Simulation summary

[PBEsol] Li2Sb2Se3S in P1: cell volume per atom = 21.9 A^3/atom
[PBEsol] Mg2Zn3O5 in Cm, Ag substituting for Zn (site 3 of 3), 1 in 9 (remark: doubtful: it relaxed to a cell whose proportions differ from the given one's by over 8%): energy of substitution = 3.85 eV
[PBEsol] Co3Fe2Ni in Pmm2, (110) surface, 8.1 Å film: surface energy per unit area = 2.49 J m⁻²
[PBE] trigonal ordered Ga0.5Al0.5P in P3m1, trigonal: formation energy per atom = -0.52 eV/atom
[PBE] ordered Cd0.5Mg0.5Cl2, two-dimensional crystal: electron affinity = 3.80 eV
[LDA] NaMgF3 in Pnma, (001) surface, 8.0 Å film: ionization energy = 8.33 eV
[r2SCAN] Bi3SbSe6, two-dimensional crystal (remark: doubtful): ionization energy = 5.95 eV
[PBEsol] TaNb3V2C6 in C2/m, neutral C interstitial, 36-atom cell: density of states within about 0.4 eV of the Fermi energy = 0.413 states/eV per atom
[HSE06@PBE] t-hafnium(IV) oxide: calculated band-gap energy = 6.40 eV; vs experiment: HfO2 (amorphous): band gap = 5.7 eV (electron energy loss spectroscopy)
[PET-OMat-S (machine-learned potential)] orthorhombic ordered Hf0.5Zr0.5Ti2VSi4 in Cmmm, orthorhombic: cell volume per atom = 15.1 A^3/atom
[PET-MAD-S 1.6 (machine-learned potential)] ScCu2N2I in P-6m2: formation energy per atom = -0.26 eV/atom
[PET-OMAD-S (machine-learned potential)] cubic ordered Si0.125Ge0.875 in P-43m, cubic: transverse acoustic velocity vT in polycrystalline form = 2.863 km s⁻¹, Debye temperature from elastic constants = 335.8 K
[RPBE] Ta2C, (10-10) film, about 8 Å thick: density of states within about 0.2 eV of the Fermi energy = 0.810 states/eV per atom
[PBE] tetragonal Al2PtRh in P4/mmm, tetragonal, (1 1 0) surface, thickness t = 8.8 Å: nearest-neighbor distance averaged over all atoms = 2.553 Å, slab thickness d between the centres of the outermost atoms = 6.694 Å, shortest interatomic distance = 2.468 Å
[PBE] tetragonal TiSb2 (titanium diantimonide) in I4/mcm, tetragonal, (1 0 1) surface, thickness t = 6.6 Å: density of states within about 0.2 eV of the Fermi energy = 0.695 states/eV per atom
[r2SCAN+D3(BJ)] vulcanite CuTe in Pmmn, sheet, 1 layer: density of states within about 0.2 eV of the Fermi energy = 0.332 states/eV per atom
[PBE] trigonal InAgAu3 in P3m1, trigonal, neutral Vac_Au center (next to 3 Ag, 6 Au and 2 In), 30-atom supercell: density of states within about 0.4 eV of the Fermi energy = 0.382 states/eV per atom
[PBE] trigonal In3PAsSb in P3m1, trigonal, (11-20) surface, thickness t = 4.4 Å: ionization energy = 5.13 eV
[optB88-vdW] 1T-titanium(IV) selenide, two-dimensional crystal, thickness of 2 layers: cleaving energy = 0.43 J m⁻²
[HSE06@PBE] tetragonal BSbO4 in I4_1/amd, tetragonal: calculated Eg^dir = 3.594 eV
[HSE06@PBE] thortveitite-type indium digermanate: calculated band-gap energy = 3.44 eV; vs experiment: band gap = 4.43 eV
[PBE] B3 zinc monoxide, (1 1 0) surface, thickness t = 8.2 Å: calculated band-gap energy = 1.23 eV; vs experiment: bulk ZnO (zinc blende, F-43m): band gap = 3.27 eV
[r2SCAN] wurtzite aluminium nitride in P6_3mc, hexagonal: unit-cell parameter a = 3.105 Å, c = 4.975 Å, mass density = 3.277 g/cc, nearest-neighbor distance averaged over all atoms = 1.887 Å, mean nearest-neighbour (NN) distance of aluminum for a coordination number of 4 = 1.890 Å; vs experiment: a = 3.112 Å (wurtzite, 300 K), density = 3.26 g/cm³ (2H)
[PET-MAD-S 1.6 (machine-learned potential)] NaCl-type indium(II) telluride, neutral In_i center, supercell of 32 atoms, under indium-rich conditions: formation enthalpy = 1.46 eV